DFT (PBEsol) predicts that the V_Ag^0 defect in AgGeO5Ta (space group C2/c) (32 atoms/cell) has a total spin magnetic moment of the cell of 1 Bohr magnetons and a largest local spin magnetic moment μ_spin of 0.189 Bohr magnetons.
HSE06+D3(BJ) predicts that the In_V defect in 1T-Se2V (1 of 9 replaced) (remark: doubtful) has a total spin magnetic moment of the cell of 3.508 Bohr magnetons and a largest local spin magnetic moment μ_spin of 2.197 Bohr magnetons.
DFT (PBEsol) gives Sc substituting for Zn in zinc-blende ZnSe (space group F-43m) (1 in 16) (remark: doubtful: the moment doesn't fit the electron count, so bands are partly filled on this k-mesh) a total spin magnetic moment of the cell of 0.816 Bohr magnetons and a largest local spin magnetic moment μ_spin of 0.406 Bohr magnetons.
PBEsol+SOC gives the Cd_Ag defect in potassium silver fluoride KAgF6 (space group R-3m) (1 of 4 replaced) a total spin magnetic moment of the cell of 3.001 Bohr magnetons, a largest local spin magnetic moment μ_spin of 0.358 Bohr magnetons and a magnitude of the largest atomic orbital magnetic moment of 0.038 Bohr magnetons.
r²SCAN+D4 gives the H_i^0 defect in hexagonal H3LaO3 (28 atoms/cell) a total spin magnetic moment of the cell of 1 Bohr magnetons and a largest local spin magnetic moment μ_spin of 0.030 Bohr magnetons.
DFT (r2SCAN) predicts that Fe substituting for Ge in stannite Cu2ZnGeS4 (space group I-42m) (1 in 4) has a total spin magnetic moment of the cell of 4 Bohr magnetons and a largest local spin magnetic moment μ_spin of 3.546 Bohr magnetons.
DFT (LDA) predicts that the V_F^0 defect (8-fold site) in cesium lanthanum lead fluoride CsLaPbF6 (space group P3) (27 atoms/cell) has a total spin magnetic moment of the cell of 1 Bohr magnetons and a largest local spin magnetic moment μ_spin of 0.493 Bohr magnetons.
DFT (r2SCAN) predicts that the Re_Mn defect in Ruddlesden–Popper Ca3Mn2O7 (space group Cmc21) (1 of 8 replaced) (remark: not the ground state; doubtful: the moment doesn't fit the electron count, so bands are partly filled on this k-mesh) has a total spin magnetic moment of the cell of 23.78 Bohr magnetons and a largest local spin magnetic moment μ_spin of 2.921 Bohr magnetons.
DFT (PBEsol) gives vanadium replacing titanium in F2O3Sr2Ti (space group P4/nmm) (12.5% V-doped) a total spin magnetic moment of the cell of 1 Bohr magnetons and a largest local spin magnetic moment μ_spin of 0.644 Bohr magnetons.
BEEF-vdW gives Fe substituting for Ni in NiSe2O5 (space group C2/c) (1 in 4) a total spin magnetic moment of the cell of 2.046 Bohr magnetons and a largest local spin magnetic moment μ_spin of 3.610 Bohr magnetons.
r²SCAN+rVV10 gives a neutral In vacancy (site 7 of 7) in In7P2Sb5 (space group Cm) (42-atom cell) (remark: doubtful) a total spin magnetic moment of the cell of 1 Bohr magnetons.
DFT (PBEsol) predicts that Bi substituting for Te in Ag2HgGeS3Te (space group Cm) (1 in 4) (remark: doubtful) has a total spin magnetic moment of the cell of 0.482 Bohr magnetons and a largest local spin magnetic moment μ_spin of 0.108 Bohr magnetons.
TM predicts that the Pt_Br^0 defect in Br2Cl2Cs2Pt (space group Pmm2) (28 atoms/cell) has a total spin magnetic moment of the cell of 1 Bohr magnetons and a largest local spin magnetic moment μ_spin of 0.631 Bohr magnetons.
DFT (PBEsol) gives a neutral As vacancy in AgGeAsO5 (space group C2/c) (32-atom cell) (remark: doubtful: the cell isn't fully relaxed) a total spin magnetic moment of the cell of 0.842 Bohr magnetons and a largest local spin magnetic moment μ_spin of 0.196 Bohr magnetons.
r²SCAN+D3(BJ)-ATM predicts that the Cd_Bi defect (site 2 of 2) in strontium bismuth oxide Sr2Bi2O5 (space group Pnma) (1 of 8 replaced) has a total spin magnetic moment of the cell of 0.976 Bohr magnetons and a largest local spin magnetic moment μ_spin of 0.359 Bohr magnetons.
r²SCAN+rVV10 predicts that the V_Cr^0 defect (site 2 of 2) in strontium calcium chromium oxide SrCaCr2O8 (space group I-4m2) (36 atoms/cell) has a total spin magnetic moment of the cell of 6 Bohr magnetons and a largest local spin magnetic moment μ_spin of 1.402 Bohr magnetons.